DFT results

Compound; Symmetry; System; Theory; Remark; Result
Ge2Sn; P3m1, #156; -; PBE; doubtful; electronic DOS in a window of about ±0.4 eV centered on the Fermi energy 0.085 states/eV per atom
delta-Al3Ni2; P-3m1; Si substituting for Al (6-fold site), 1 in 18; PBEsol; -; electronic DOS in a window of about ±0.4 eV centered on the Fermi energy 0.269 states/eV per atom
CHfMo; P3m1, #156; -; WC; -; electronic DOS in a window of about ±0.4 eV centered on the Fermi energy 0.608 states/eV per atom
NbWS4; P-6m2; Cl substituting for S (next to 3 W), 1 in 16; optB88-vdW; -; electronic DOS in a window of about ±0.4 eV centered on the Fermi energy 0.394 states/eV per atom
MoPTi; Pmn21, #31; -; PBEsol; -; electronic DOS in a window of about ±0.4 eV centered on the Fermi energy 0.577 states/eV per atom
AcH2; Fm-3m; -; PBEsol; -; electronic DOS in a window of about ±0.4 eV centered on the Fermi energy 0.289 states/eV per atom
Mg2AlB6; Cmmm; -; r2SCAN; -; electronic DOS in a window of about ±0.4 eV centered on the Fermi energy 0.142 states/eV per atom
B2 RhAl; Pm-3m; -; PBEsol; -; "electronic DOS in a window of about ±0.4 eV centered on the Fermi energy 0.326 states/eV per atom; isotropic shear modulus μ (Hill approximation) 105.0 GPa; Hill Young's modulus EH 270.4 GPa; elastic stiffness constant C11 330.3 GPa; elastic stiffness constant C12 153.7 GPa; elastic stiffness constant C44 117.8 GPa"
HfN4NbTi2; P3m1, #156; -; WC; -; electronic DOS in a window of about ±0.4 eV centered on the Fermi energy 0.395 states/eV per atom
C2Ge3Si4Sn; Cm, #8; point defect Ge_i[0], 30-atom cell; r2SCAN+SOC; -; electronic DOS in a window of about ±0.4 eV centered on the Fermi energy 0.040 states/eV per atom
Al12NbTa2Ti; Pmmm, #47; point defect Al_Ta[0], 32-atom cell; PBE; doubtful: the average over energy may be far from the value at the Fermi level itself, and can even change the other way; electronic DOS in a window of about ±0.4 eV centered on the Fermi energy 0.307 states/eV per atom
V2WMoS8; Pmm2; -; vdW-DF-cx; doubtful: the average over energy may be far from the value at the Fermi level itself, and can even change the other way; electronic DOS in a window of about ±0.4 eV centered on the Fermi energy 0.457 states/eV per atom
C2Hf5N3; C2/m, #12; point defect S_N (site 2 of 2), 1 in 9; PBE; -; electronic DOS in a window of about ±0.4 eV centered on the Fermi energy 0.245 states/eV per atom
Pt; -; -; r2SCAN; -; electronic DOS in a window of about ±0.4 eV centered on the Fermi energy 1.403 states/eV per atom
MoTe4V; P-6m2, #187; -; LDA; -; "electronic DOS in a window of about ±0.4 eV centered on the Fermi energy 0.420 states/eV per atom; spin polarisation near the Fermi level -14.35 %; largest single-site spin moment (m_max) 0.682 Bohr magnetons"
Cu2Y3; P63/m, #176; -; PBEsol; -; electronic DOS in a window of about ±0.4 eV centered on the Fermi energy 1.130 states/eV per atom
W3Ti2SiC6; P-62m; -; rSCAN; -; electronic DOS in a window of about ±0.4 eV centered on the Fermi energy 0.363 states/eV per atom
Cu2OSe; P-4m2, #115; point defect H_O, under -1.6% of biaxial strain in the (001) plane (on the ordered crystal's own axes), 12.5% H; vdW-DF-C09; -; electronic DOS in a window of about ±0.4 eV centered on the Fermi energy 0.388 states/eV per atom
ZrTi3B8; P6/mmm; -; PBEsol; -; electronic DOS in a window of about ±0.4 eV centered on the Fermi energy 0.122 states/eV per atom
Sr2TiRuO6; I4/m; neutral O vacancy (site 2 of 2), 30-atom cell; PBE; -; electronic DOS in a window of about ±0.4 eV centered on the Fermi energy 0.542 states/eV per atom
Co2IrRuSi8; Cmmm, #65; -; PW91; -; electronic DOS in a window of about ±0.4 eV centered on the Fermi energy 0.378 states/eV per atom
HfTi3N4; Cmmm; -; SCAN; -; electronic DOS in a window of about ±0.4 eV centered on the Fermi energy 0.404 states/eV per atom
NTi; -; point defect O_N, 12.5% O; LDA; -; electronic DOS in a window of about ±0.4 eV centered on the Fermi energy 0.370 states/eV per atom
AuSbTe2; R3m, #160; -; PBE; -; electronic DOS in a window of about ±0.4 eV centered on the Fermi energy 0.594 states/eV per atom